Crystal	Case	Method	Remark	E_ads of the molecule (negative = bound) [eV]
amorphous SiO2 with 4.1 OH/nm²	tricarbonyl(trimethylenemethane)ruthenium adsorbed on a full inhibitor layer of 2,2,6,6-tetramethyl-3,5-heptanedione (enol) (bound by Hthd + OH* → C11H19O2* + H2O; 1.4 per nm²), 1.45 nm² cell	rev-vdW-DF2//r²SCAN+rVV10	not checked against measurements; one patch of a glass that a learned potential made; the reference layer relaxed to a lower form; the slab has a lower form	-0.50
clean W(110)	SiH2I2 adsorbed on a full inhibitor layer of butanethiol (bound by BuSH → C4H9* + S* + ½ H2; 2.7 per nm²), less one molecule per cell,, 1.48 nm² cell	r²SCAN+rVV10	not checked against measurements	-3.19
clean Ru(0001)	aniline adsorbed, 1.01 nm² cell	optB88-vdW//r²SCAN+rVV10	not checked against measurements	-2.75
a-Si3N4 slab terminated by NH2 (4.3 nm⁻²) and NH (4.3 nm⁻²)	AsH3 adsorbed, 1.16 nm² cell	ωB97M-V//r²SCAN+rVV10	not checked against measurements; one patch of a glass that a learned potential made; the slab has a lower form	-0.42